r2SCAN predicts that In₂TaSe₂ (R3m) has a volumetric mass density of 7.73 g/cm³, an energy relative to competing phases of 8 meV/atom, a crystal binding energy relative to isolated atoms of 4.15 eV/atom and a density of states at the Fermi energy of 0.32 per eV per atom.
r2SCAN+rVV10, from the optical spectrum predicts that La₃SnO₂ (I4/mmm) has an ωp,intra of 3.16 eV.
r2SCAN gives LiRu₂O₄ (Fd-3m) a largest local moment of 0.99 μ_B, a spontaneous magnetization of 0.47 T and an energy gain of the FM state over the most stable alternative spin configuration of 6 meV per magnetic atom.
linear response in r2SCAN predicts that NdBi₂ (Cmce) has a λep (r2SCAN) of 0.35.
r2SCAN+rVV10 predicts that the (1-10) surface of Cs2TlSb7 (P-1) has an ionization potential of 3.83 eV.
HSE06 gives magnesium metasilicate (Pbca) a theoretical band gap Eg of 6.77 eV. As measured, MgSiO3 (Pbca) has a band gap of 8.8 eV (enstatite, 300 K, normal-incidence specular reflectance).
the Bethe-Salpeter equation for an X-ray absorption spectrum (on r2SCAN's bands) predicts that Cu(CO)(PF₆) (P2₁3) (element: O) has a BSE-calculated cross-section σ at the first peak of the oxygen K-edge NEXAFS spectrum of 7.50 Mb.
r2SCAN+U gives Tl₂Pb₂VO₅ (P2₁/m) (remark: the magnetic order is undecided) a largest local moment of 0.75 μ_B, a spontaneous magnetization of 0.04 T and an energy gain of the FM state over the most stable alternative spin configuration of 0.0 meV per magnetic atom.
r2SCAN predicts that LiCaFeAs₂ (Cccm) has a compression modulus of 46 GPa.
r2SCAN+rVV10 predicts that a (310) slab of La₄As₃ (I-43d) has a surface energy of 1.13 J m-2.
r2SCAN+rVV10 gives TlLaW₂O₈ (I-4) a volume of 15.2 Å^3/atom.
r2SCAN gives LiMgAlO₃ (Imm2) (temperature: 300) a maximum directional lattice thermal conductivity at 300 K from the Boltzmann transport equation with r2SCAN of 28.97 W/(m K), an average lattice thermal conductivity κL at 300 K without isotope scattering (Boltzmann transport equation, r2SCAN) of 23.51 W/(m K), a r2SCAN BTE 4ph share of heat-carrying phonon scattering at T = 300 K of 9.0 %, a phonon mean free path at which the normalized cumulative κL reaches 0.5 (BTE with r2SCAN, T = 300 K) of 47.3 nm, a κL along a at 300 K (BTE, r2SCAN) of 28.97 W/(m K) and a b-axis lattice thermal conductivity at 300 K from the Boltzmann transport equation with r2SCAN of 23.52 W/(m K).
r2SCAN gives PbTi₂GeW₂O₁₂ (Pc) a formation energy per atom of -2.44 eV/atom.
r2SCAN predicts that Mn3N (P6322) has a volumetric mass density of 6.29 g/cm³, an energy relative to competing phases of 45 meV/atom, a crystal binding energy relative to isolated atoms of 3.95 eV/atom and a density of states at the Fermi energy of 0.46 per eV per atom.
r2SCAN gives a (010) slab of titanium(IV) oxide (Pbcn) a surface energy of 1.20 J m-2. Experiment gives TiO2 (rutile, P42/mnm) a mean surface energy of 2.2 J/m² (surface enthalpy).
r2SCAN gives La₄Ta₄W₅O₂₇ (P-3c1) a net spin moment of 0.00 μB per atom.
r2SCAN+rVV10 gives NH4In4I5 (P-4) a volume of 26.4 Å^3/atom.
r2SCAN+rVV10 gives LiZnTiWO6 (R3) a volume of 10.4 Å^3/atom.
r2SCAN with the coupling to phonons gives ScNi2B2C (Cmcm) a r2SCAN electronic specific heat coefficient γ, including any spin-orbit correction of 3.35 mJ/(mol K²).
r2SCAN+rVV10 predicts that a (100) slab of Li₄CuAgSb₂ (Pmma) has a surface energy of 0.47 J m-2.
r2SCAN+U gives Li₄Fe₂Cr₃V₃O₁₆ (Cm) a volumetric mass density of 4.23 g/cm³ and an energy relative to competing phases of 63 meV/atom.
Boltzmann equation in r2SCAN gives GaAl₃N₄ (Cm) an off-diagonal share of the lattice thermal conductivity at 300 K from r2SCAN Boltzmann transport of 0.07 %, a κL anisotropy (max/min) at 300 K from the r²SCAN phonon BTE of 1.41, a lattice thermal conductivity along the least conductive direction at 300 K (BTE, r2SCAN) of 122.75 W/(m K), a mean ratio of phonon line width to phonon frequency at 300 K (DFT-BTE, r2SCAN) of 0.26 % and a κl,avg at T = 300 K (r²SCAN) of 145.5 W/(m K).
HSE06 gives CsSbO₃ (R-3) a formation energy per atom of -1.55 eV/atom.
r2SCAN gives HgSi₃C₃ (Pm-3n) (temperature: 300) a lattice thermal conductivity κL in the c direction at 300 K from the phonon BTE with the r2SCAN functional of 81.86 W/(m K).